Formula; Space group; Case; Theory; Remark; Result
beta-Yb₂Si₂O₇; -; -; r2SCAN; -; net magnetic moment μ 0.00 μ_B/atom
SrMn2(PO4)2; R-3; -; r²SCAN+U; -; "vibrational free energy at 50 K 81 meV/atom; vibrational free energy at 100 K 79 meV/atom; vibrational free energy at 200 K 70 meV/atom; vibrational free energy at 298 K 53 meV/atom; vibrational free energy at 600 K -30 meV/atom; vibrational free energy at 1000 K -194 meV/atom"
cubic double perovskite BaBiO₃; -; -; r2SCAN; has imaginary modes; frequency of the most unstable phonon mode -130 cm^-1
BaTiV₂O₈ (barium titanium vanadium oxide); C2/m, #12; p-type conduction; HSE06 + spin-orbit coupling; -; "thermoelectric power at 600 K and a carrier density of 1e+18 cm⁻³ 736 μV K⁻¹; thermoelectric power at 600 K and a carrier density of 1e+19 cm⁻³ 538 μV K⁻¹; thermoelectric power at 600 K and a carrier density of 1e+20 cm⁻³ 340 μV K⁻¹; thermoelectric power at 600 K and a carrier density of 1e+21 cm⁻³ 148 μV K⁻¹"
alpha-Zn2V2O7; C2/c; -; r2SCAN; -; "rms atomic displacement of zinc per Cartesian direction at 298 K 0.095 Å; rms atomic displacement of vanadium per Cartesian direction at 298 K 0.089 Å; rms atomic displacement of oxygen per Cartesian direction at 298 K 0.122 Å"
Ba4HfRu3O12; R-3m; -; r2SCAN; -; "vibrational free energy at 50 K 56 meV/atom; vibrational free energy at 100 K 53 meV/atom; vibrational free energy at 200 K 41 meV/atom; vibrational free energy at 298 K 20 meV/atom; vibrational free energy at 600 K -82 meV/atom; vibrational free energy at 1000 K -273 meV/atom"
MgVF₄ (magnesium vanadium fluoride); Cmmm, #65; -; r²SCAN+U; -; "average self-force constant of Mg 189 N/m; average self-force constant of V 262 N/m; average self-force constant of F 126 N/m"
kalsilite (KAlSiO₄); P6₃, #173; -; r2SCAN; -; static ε_r 6.0